DFT results

| Formula | Symmetry | Functional | Result |
|---|---|---|---|
| BaAu2SnSe4 | C2221, #20 | r2SCAN+rVV10 | electric field gradient (EFG) Vzz at barium nuclei 4.33 ×10²¹ V/m²; EFG asymmetry parameter η at the Ba site 0.26; magnitude of CQ(Ba) 24.7 MHz; highest Ba NQR frequency 12.5 MHz; electric field gradient (EFG) Vzz at tin nuclei -1.32 ×10²¹ V/m²; EFG asymmetry parameter η at the Sn site 0.98 |
| CaTi(BO3)2 | R-3, #148 | r²SCAN | electric field gradient (EFG) Vzz at calcium nuclei -1.40 ×10²¹ V/m²; EFG asymmetry parameter η at the Ca site 0.00; magnitude of CQ(Ca) 1.38 MHz; highest Ca NQR frequency 0.296 MHz; electric field gradient (EFG) Vzz at titanium nuclei -0.69 ×10²¹ V/m²; EFG asymmetry parameter η at the Ti site 0.00 |
| Li2Pt | P6/mmm, #191 | r²SCAN | reflectance at 450 nm 59 %; reflectance at 550 nm 58 %; reflectance at 633 nm 52 %; reflectance at 650 nm 50 % |
| Ti6Ni5Pt | P-1, #2 | r²SCAN | worst-axis ρ0λ 29.8 ×10⁻¹⁶ Ω m² |
| Na3Sr3TcO8 | R-3m, #166 | r²SCAN | mean atomic volume 15.5 Å^3/atom |
| La3Ni7Zn2 | R-3m, #166 | r²SCAN | CIELAB lightness L* 79; a* (CIELAB colour) 3; colour coordinate b* 1; CIELAB chroma 3 |
| Ta4Nb3Mo4 | C2/m, #12 | r²SCAN | σ_abs/V for a small spherical nanoparticle in water at λ = 400–700 nm 12 μm²/μm³; σ_abs/V for a small spherical nanoparticle in water at λ = 700–1350 nm 4.1 μm²/μm³ |
| Zn6P5 | R-3c, #167 | r²SCAN | interband part of Im ε(ω) at a photon energy of 0.5 eV 18; interband part of Im ε(ω) at a photon energy of 0.75 eV 9.2; interband part of Im ε(ω) at a photon energy of 1 eV 5.3; interband part of Im ε(ω) at a photon energy of 1.25 eV 3.2; interband part of Im ε(ω) at a photon energy of 1.5 eV 2.6; interband part of Im ε(ω) at a photon energy of 2 eV 1.5 |
| K3Ce(PO4)2 | P21/m, #11 | HSE | calculated smallest direct gap 4.86 eV |
| SrSbS2F | P-1, #2 | r2SCAN+rVV10 | average Bader volume per Sr atom 17.0 Å3; average Bader volume per Sb atom 24.1 Å3; average Bader volume per S atom 28.9 Å3; average Bader volume per F atom 13.5 Å3 |
| Sc2PdB6 | Pbam, #55 | r²SCAN | bulk modulus K 204 GPa |
| Sc2GaGe2 | Immm, #71 | r²SCAN | per-atom electron population of the occupied Sc(3d) states 1.9; band center ε_3d − EF of occupied Sc states -1.70 eV; per-atom electron population of the occupied Ga(4s) states 1.1; band center ε_4s − EF of occupied Ga states -6.53 eV; per-atom electron population of the occupied Ga(4p) states 2.3; band center ε_4p − EF of occupied Ga states -3.67 eV |
| Rb3Li2PuBr9 | P-3m1, #164 | r2SCAN+U | net spin moment 0.00 μB/atom |
| HfCu4Si2 | P42/mnm, #136 | r²SCAN | average partial charge on hafnium by Bader partitioning 1.66 e; average partial charge on copper by Bader partitioning -0.19 e; average partial charge on silicon by Bader partitioning -0.45 e |
| Y2Au15In2 | R-3m, #166 | r²SCAN | electric field gradient (EFG) Vzz at yttrium nuclei 3.02 ×10²¹ V/m²; EFG asymmetry parameter η at the Y site 0.00; electric field gradient (EFG) Vzz at indium nuclei -4.09 ×10²¹ V/m²; EFG asymmetry parameter η at the In site 0.00; magnitude of CQ(In) 76.4 MHz; highest In NQR frequency 12.7 MHz |
| MnZr4S8 | R-3m, #166 | HSE | calculated electronic band gap 0.00 eV |
| Y3RuRh2 | Cmmm | r²SCAN | average Bader volume per Y atom 14.4 Å3; average Bader volume per Ru atom 25.2 Å3; average Bader volume per Rh atom 25.1 Å3 |
| HfGeMoO6 | P42nm, #102 | r2SCAN+U | net spin moment 0.00 μB/atom |
| Ta2S8I | I422, #97 | r2SCAN+rVV10 | density of states at the Fermi level 0.070 per eV per atom |
| ordered ZrI0.5Br2.5 | Amm2, #38 | r2SCAN+rVV10 | magnitude of CQ(I) 221 MHz; highest I NQR frequency 59.0 MHz |
| C17H14CoN2O4 | P-1, #2 | r2SCAN+rVV10 | electron effective mass mn* (density of states) 2.5 mₑ; NC (300 K) 1e+20 per cm³; E(next same-spin CB) − E(lowest CB) 0.03 eV; E_CBM(opposite spin) − E_CBM 0.04 eV; density of states effective mass of holes 12 mₑ; effective density of states for holes at T = 300 K 1e+21 per cm³ |
| C12H8B2Br2O2 | P21/c | r2SCAN+rVV10 | C46 0.9 GPa |
| Ti5GaSi2 | I4/mcm, #140 | r²SCAN | average Bader volume per Ti atom 12.3 Å3; average Bader volume per Ga atom 23.3 Å3; average Bader volume per Si atom 20.7 Å3 |
| CoTi2Se4 | C2/m, #12 | r²SCAN | largest sphere-integrated spin magnetic moment 1.84 μ_B |